Calculated properties

formation of Ti(CH₃CH(CH₂)CH₃)F₃* and Al(CH₃CH(CH₂)CH₃)2F* from TiF₃* and Al(CH₃CH(CH₂)CH₃)3F* on the Al-terminated (110) facet of Al₃Ti by harmonic transition-state theory on r2SCAN+rVV10//rev-vdW-DF2 (remark: the same calculation in rev-vdW-DF2 missed its lab check on barriers; may include the slab's own magnetism; the barrier may be too low, as DFT didn't follow the whole path) → log10 of the forward rate constant in site⁻¹ s⁻¹ at 200 °C and unit coverages 7.7, log10 of the forward rate constant in site⁻¹ s⁻¹ at 300 °C and unit coverages 8.5, log10 of the forward rate constant in site⁻¹ s⁻¹ at 400 °C and unit coverages 9.1
wurtzite GaN doped with 6.25% B on the cation sites, zero stress, one Ga₄₅B₃N₄₈ special quasirandom structure (SQS) by HSE06 (remark: the same calculation in r2SCAN+rVV10 missed its lab check) → ordinary component of the high-frequency dielectric tensor, E ⊥ c 5.09, ion-clamped dielectric constant parallel to c 5.24
the reaction W(CH3)2* → W(CH3)* + CH3* on W(110) by rev-vdW-DF2 (remark: this method puts whole depositions too far uphill) → ΔEr (each adsorbed species calculated separately) 0.28 eV
InGaZnO₄ quenched into the amorphous state at 270 K ps⁻¹, O atom (bonded to 1 In and 2 Zn; 2.70 Å from the defect) at an O vacancy (charge 0; the missing O was bonded to 1 In, 1 Ga and 1 Zn; nearest metals Zn at 1.3 Å, Ga at 2.0 Å, In at 2.4 Å, Ga at 3.2 Å and Ga at 3.5 Å) by r2SCAN (remark: not checked against measurements; a learned potential made the glass; with the core hole its sign may differ) → initial-state oxygen 1s core-electron binding energy minus its mean value in the film without defects -0.49 eV, ΔEB(O 1s, initial state) with respect to the same site in the defect-free cell 0.36 eV